DFT results

With PBEsol+DMFT, we obtain for hcp iron [No. 194] a largest lasting moment of a d shell in the paramagnet of 0.316 μB and a largest instantaneous moment of a d shell of 1.855 μB. Calculations on Si_Cu^{0} (site 3 of 5) in Cu5Si (pentacopper silicide) [No. 8] (36-atom cell) with DFT (r2SCAN) yield a mean outward shift of the defect site's first shell of neighbours of -0.005 Å and a largest shift of a host atom of 0.094 Å. With hybrid DFT (HSE06), we obtain for a (100)-oriented surface of GdZnAsO [No. 129] (5.9 Å film) a net moment of 1.75 μB/atom. With GW (G0W0@r²SCAN), we obtain for a neutral Br vacancy (site 1 of 2) in Cs2AsBr5 [I4mm] (32-atom cell) a computed widest gap near the Fermi level of 3.293 eV and a computed gap between filled and empty levels of 3.293 eV. With rVV10, we obtain for an isolated sheet of VSnPt2Se8 [No. 12] (1 layer) a net moment of 0.08 μB/atom. With DFT (LDA), we obtain for Ga_Zn in MgCdZn2Te4 [No. 38] (1 in 8) (remark: doubtful: it includes the strain energy of another functional's geometry) a substitution energy of 0.97 eV. With r²SCAN+SOC, we obtain for a (110)-oriented surface of Ta2WCu [No. 123] (11.5 Å film) a work function of 4.83 eV. With DFT-PBEsol, we obtain for the (100) surface of Cu8Al3 [C2/m] (11.9 Å film) a computed band gap of 0.00 eV. Calculations on Co2Pt2Ni3 [No. 160] with SevenNet-l3i5 (machine-learned potential) yield a bulk modulus of 204 GPa. With DFT-PBEsol, we obtain for a (001)-oriented surface of IrGa2O6 [No. 58] (12.5 Å film) a density of states within about 0.2 eV of the Fermi level of 0.515 states/eV per atom. Calculations on O_i^{0} in SiP2O7 (silicon pyrophosphate) [No. 14] (40-atom cell, from the pure elements) with hybrid DFT (HSE06) yield a defect formation energy of 3.13 eV. With vdW-DF2, we obtain for CdBeHg2Te4 [I-42m] an elastic Debye temperature of 150.2 K. Calculations on Ba3MoO6 [No. 148] with hybrid DFT (HSE06) yield a lattice constant a of 10.27 Å and a lattice constant c of 11.98 Å. Calculations on PdInPb [No. 46] with hybrid DFT (HSE06) yield a volume of 21.8 Å³/atom. With DFT (r2SCAN), we obtain for a (001)-oriented surface of ZrTiO4 (zirconium titanate) [No. 4] (10.2 Å film) a surface energy of 2.64 J/m2. Calculations on LaCr4Se8 [No. 166] with PBEsol+DMFT yield a largest lasting moment of a d shell in the paramagnet of 3.097 μB and a largest instantaneous moment of a d shell of 3.340 μB. With DFT (r2SCAN), we obtain for V_Hf^{0} in LaHfGe3 [No. 194] (30-atom cell, from the pure elements) a defect formation energy of 2.77 eV. Calculations on a (001)-oriented surface of MoCo5Pt6 [No. 71] (11.3 Å film) with DFT-PBEsol yield a work function of 5.18 eV. With vdW-DF3-opt2, we obtain for the (110) surface of V2MoPd [P4/mmm] (10.8 Å film) (remark: doubtful: it includes the strain energy of another functional's geometry) a surface energy of 2.43 J/m2. Calculations on V_Te^{0} (3-fold site) in a sheet of Sb2Te5 (35-atom cell, Sb-rich) with PET-OMat-S (machine-learned potential) yield a defect formation energy of 0.72 eV. Calculations on Cu_Zn in orthorhombic zinc silicon nitride (1 in 8) with SevenNet-0 (machine-learned potential) yield a substitution energy of 1.62 eV. With HSEsol, we obtain for V_Cu^{0} in CuNiIrS4 [No. 74] (28-atom cell) a density of states within about 0.4 eV of the Fermi level of 0.339 states/eV per atom. Calculations on a (100)-oriented surface of NbRh5 [No. 65] (5.7 Å film) with v2-sregTM yield a work function of 4.80 eV. With PET-OMat-S (machine-learned potential), we obtain for CuNiSbS3 [No. 19] a volume of 18.9 Å³/atom.